Simulation summary

Within HSE06+D3, AsCl3 (space group R-3) (at 8 GPa) is found to have a lowest ω_opt(Γ) (< 0 if imaginary) of 87.82 cm^-1.
Within MACE-MPA-0 (machine-learned potential), Ba1 O4 Pb3 (space group Cmmm) is found to have a lowest ω_opt(Γ) (< 0 if imaginary) of -238.5 cm^-1.
Br2 Cl1 Cs2 I1 Pd1 (space group Pm) was studied in PET-OMat-S (machine-learned potential), where its lowest ω_opt(Γ) (< 0 if imaginary) equals 38.12 cm^-1.
Within PET-MAD-S 1.6 (machine-learned potential), Ag2 Cd1 Cu2 In1 Sc2 (space group P-4m2) is found to have a lowest ω_opt(Γ) (< 0 if imaginary) of 15.23 cm^-1.
Cr1 Mo2 N4 Ti1 (space group P-3m1) was studied in MACE-MPA-0 (machine-learned potential), where its lowest ω_opt(Γ) (< 0 if imaginary) equals 117.8 cm^-1.
K2 N2 Ti1 (space group P-3m1) was studied in LDA, where its lowest ω_opt(Γ) (< 0 if imaginary) equals 101.0 cm^-1.
Within PET-MAD-S 1.6 (machine-learned potential), MgPd5Al2 (space group I4/mmm) is found to have a lowest ω_opt(Γ) (< 0 if imaginary) of 97.12 cm^-1.
Ge2 Pt2 Zn1 (space group P-3m1) was studied in PBEsol, where its lowest ω_opt(Γ) (< 0 if imaginary) equals 43.62 cm^-1.
Within EAM (force field), Al6 Ni1 Pt1 Ti4 (space group Imm2) is found to have a lowest ω_opt(Γ) (< 0 if imaginary) of 60.10 cm^-1.
Ag2 Rb1 Se2 Tl1 (space group P-3m1) was studied in PBEsol, where its lowest ω_opt(Γ) (< 0 if imaginary) equals 44.95 cm^-1.
As1 Ta1 (space group I4_1md) was studied in PBEsol, where its lowest ω_opt(Γ) (< 0 if imaginary) equals 125.5 cm^-1.
Within rVV10, C2 F2 O4 Xe1 (space group C2/m) (P = 1 GPa) is found to have a lowest ω_opt(Γ) (< 0 if imaginary) of 64.21 cm^-1.
Cu3 Hf2 Pt3 (space group Pmmm) was studied in MACE-MPA-0 (machine-learned potential), where its lowest ω_opt(Γ) (< 0 if imaginary) equals 70.06 cm^-1.
Within MACE-MPA-0 (machine-learned potential), Ta6MoW4Ru (space group Imm2) is found to have a lowest ω_opt(Γ) (< 0 if imaginary) of 108.6 cm^-1.
Within HSE12s, MgCo2B2 (space group I4/mmm) is found to have a lowest ω_opt(Γ) (< 0 if imaginary) of 246.3 cm^-1.
Within PET-OMat-S (machine-learned potential), tetragonal LaOF is found to have a lowest ω_opt(Γ) (< 0 if imaginary) of 117.4 cm^-1.